First-principles data

Hf2ZrS2Se4, sheet
functional: optB86b-vdW
ionization energy: 5.94 eV

Hf3ZrS8 (space group P-4m2, no. 115)
functional: vdW-DF-C09
remark: doubtful: it includes the strain energy of another functional's geometry
formation energy: -1.58 eV/atom

ScCu2InO4 (space group P2/m, no. 10), uniaxial strain ε = -1.5% along [100]
functional: DFT (PBEsol)
longest center-to-vertex distance in the O coordination polyhedron: 1.825 Å
average lateral strain: 0.378 %

Hf4CN3 (space group Pm-3m, no. 221)
functional: PET-MAD-S 1.6 (machine-learned potential)
formation energy: -1.76 eV/atom

Ti2Nb2VN5 (space group R3m)
functional: MACE-MPA-0 (machine-learned potential)
formation energy: -1.30 eV/atom

SrNi2Al2O6 (space group I4/mcm, no. 140)
functional: PBE+U
formation energy: -2.19 eV/atom

HT-clinoenstatite MgSiO3, under uniaxial strain of +1% in the [100] direction, other dimensions fixed
functional: HSE06@PBE
computed band gap: 6.30 eV
lab value: unstrained MgSiO3 (enstatite, Pbca): band gap = 8.8 eV (300 K, normal-incidence specular reflectance)

PbTi2SnO6 (space group P4/mmm, no. 123)
functional: PET-OMat-S (machine-learned potential)
volume: 12.4 Å3/atom

Ru2Pt (space group P-62m)
functional: DFT (PBEsol)
formation energy: 0.06 eV/atom

RuFe4 (space group Fmmm), +5.4% shear strain between [001] and [100]
functional: MACE-MPA-0 (machine-learned potential)
energy difference ΔE with respect to the unstrained lattice: 15.39 meV/atom
stress in shear: 7.290 GPa

Nd2O2S (space group P-3m1)
functional: DFT (PBEsol)
net magnetic moment μ: 1.20 Bohr magnetons per atom

Mn2FeNi (space group P2/m, no. 10), -0.8% (001) biaxial strain
functional: CHGNet 0.3.0 (machine-learned potential)
energy difference ΔE with respect to the unstrained lattice: 1.358 meV/atom
mean in-plane stress (negative in compression): -2.530 GPa